When hexagonal Pd3Sr2Zn (space group P63/mmc) is calculated with DFT-r2SCAN, the EFG V_zz (Sr) is -0.44 ×10²¹ V/m², the EFG asymmetry parameter η at the Sr site is 0.00, the magnitude of the Sr quadrupole coupling constant is 3.25 MHz, the highest zero-field quadrupole resonance frequency of the Sr nuclei is 0.542 MHz, the EFG V_zz (Pd) is -11.1 ×10²¹ V/m² and the EFG asymmetry parameter η at the Pd site is 0.39.

We ran r²SCAN+rVV10 on rhombohedral ordered CaTe0.5S0.5 (space group R-3m) and found that its EFG V_zz (Ca) is 0.135 ×10²¹ V/m², its EFG asymmetry parameter η at the Ca site is 0.00, its magnitude of the Ca quadrupole coupling constant is 0.133 MHz, its highest zero-field quadrupole resonance frequency of the Ca nuclei is 0.028 MHz, its EFG V_zz (Te) is 7.11 ×10²¹ V/m² and its EFG asymmetry parameter η at the Te site is 0.00.

We ran DFT-r2SCAN on tetragonal CoRh2Sb and found that its EFG V_zz (Sb) is -6.53 ×10²¹ V/m², its EFG asymmetry parameter η at the Sb site is 0.00, its magnitude of the Sb quadrupole coupling constant is 85.8 MHz and its highest zero-field quadrupole resonance frequency of the Sb nuclei is 25.7 MHz.

We ran DFT-r2SCAN on YMg2Pd4In (space group R-3m) and found that its EFG V_zz (Y) is 1.67 ×10²¹ V/m², its EFG asymmetry parameter η at the Y site is 0.00, its EFG V_zz (Mg) is 0.19 ×10²¹ V/m², its EFG asymmetry parameter η at the Mg site is 0.00, its magnitude of the Mg quadrupole coupling constant is 0.923 MHz and its highest zero-field quadrupole resonance frequency of the Mg nuclei is 0.277 MHz.